formula & case & functional & remark & intrinsic-atomic-orbital (IAO) charge of O (ground state) [e] \\
\hline
Si(001)–SiO2 interface model 2 & O atom (bonded to 2 Si at 1.67 to 1.68 Å with an angle of 142°; 2.9 Å from the defect's centre; 2.0 Å into the Si from the interface) at a regular Si-Si bond with added 2 H (charge 0; 1.3 Å into the Si from the interface) in a stack & HSE06 hybrid DFT & one small model of the interface; atoms move off their sites; the named bond stays whole, and another breaks & -0.88 \\
Al-doped HfO2/SiO2 dielectric stack on the (001) surface of silicon & O atom (bonded to 2 Si at 1.62 Å with an angle of 152°; 3.3 Å from the defect's centre; 1.0 Å into the amorphous SiO2 from the Si/SiO2 interface at the channel's upper face) at a Si dangling bond (backed by three Si) (charge +1; 1.0 Å into the Si from the Si/SiO2 interface at the channel's upper face) in a stack & HSE06 hybrid DFT & one small model of the interface & -0.89 \\
m-HfO2(001) on a-SiO2 & O atom (bonded to 1 Si at 1.62 Å and 2 Hf at 2.06 to 2.32 Å; 3.3 Å from the defect's centre; at the interface) at an O vacancy (charge -2; 0.2 Å into the monoclinic HfO2 from the interface) in a stack & HSE06 hybrid DFT & one small model of the interface & -0.87 \\